{"compound": "tetragonal germania", "system": "Ga_Ge defect, charge -1, atom: O with 2 Ge at 1.85 Å and 1 Ga at 1.94 Å, 1.9 Å from the defect", "method": "PBEsol ΔSCF on r2SCAN geometries", "remark": "such values missed their lab check", "O 1s BE shift vs. pristine crystal [eV]": -0.73}
{"compound": "MoSi2 (molybdenum disilicide)", "space_group": "I4/mmm, tetragonal", "system": "Pt substituting for Mo at the (110) stacking fault, displacement vector 1/4[1-11]", "method": "r2SCAN", "Q_Bader(Pt), site nearest the fault plane [e]": -1.32, "nearest-neighbor distance of Pt on the site nearest the fault plane [Å]": 2.479, "Bader charge of Pt far from the fault [e]": -1.20, "distance between Pt and its closest neighboring atom, far from the fault [Å]": 2.635, "ΔV_rel at a site remote from the fault plane [Å³]": 2.3}
{"compound": "Ni(CO) on the Ni/Si-terminated NiSi(010) surface (b < a < c setting)", "method": "rev-vdW-DF2", "shortest Ni-Si distance (adsorbate Ni, surface Si) [Å]": 2.20, "shortest nickel-nickel bond from adsorbate to surface [Å]": 2.45, "d_Ni–C of the adsorbed species [Å]": 1.76, "d_C–O of the adsorbed species [Å]": 1.15}
{"compound": "CsCl-type NiAl(110) / CsCl-type RhAl(110) junction", "system": "layers bottom-up, max. strain 2%, close-packed directions parallel", "method": "r2SCAN", "remark": "an idealized interface", "sum of net atomic Bader charges in the bottom NiAl per unit area [e/nm²]": 1.8, "net Bader charge per unit area on the top RhAl [e/nm²]": -1.8}
{"compound": "reaction Ti(N(CH3)2)2Cl2* + Si* → Ti(N(CH3)2)2Cl* + SiCl* on Si-terminated C54-TiSi2(111)", "method": "harmonic transition-state theory on rev-vdW-DF2", "remark": "this method missed its lab check on barriers; the barrier may be too low, as DFT didn't follow the whole path", "log10 k_b (s⁻¹ per site, unit coverages) at 300 °C": 9.2}
{"compound": "SiO2 on Si0.5Ge0.5(001) strained to the silicon lattice", "system": "Si dangling bond (backed by two Si and one Ge, a model of the Pb1 centre) near the interface, z = 1.0 Å into Si0.5Ge0.5, with z = 0 at interface 1", "method": "HSE06", "remark": "one site in one model", "net spin magnetic moment in charge state 0 [μB]": 1, "d(Si–Si), shortest bond of the Si atom, q = 0 [Å]": 2.312, "q_IAO(Si), charge state 0 [e]": -0.09, "maximum Hirshfeld spin moment on a single atom (Si), charge state 0 [μB]": 0.57}
{"compound": "antipolar orthorhombic (Pbca) ZrO2 with Y on 6.25% of the cation sites and compensating vacancies on 1.56% of the O sites, with the dopants filling adjacent cation planes in turn, normal to the polar phase's b axis", "system": "Zr30Y2O63 supercell, cell shape and volume relaxed to zero stress", "method": "PBEsol", "remark": "not checked against measurements", "energy referenced to the polar Pca21 structure [meV per formula unit]": -8.5}
{"compound": "atomic Al adsorbed on Al/Sc-terminated Al3Sc(111) precovered with 13.8 Al per nm²", "system": "supercell area of 1.16 nm²", "method": "r2SCAN+rVV10//rev-vdW-DF2", "remark": "the same calculation in rev-vdW-DF2 missed its lab check on clean surfaces", "ΔE_f (reference: Al(s)) [eV]": 0.43, "adsorption energy relative to that on the clean surface (positive = destabilized) [eV]": 0.39}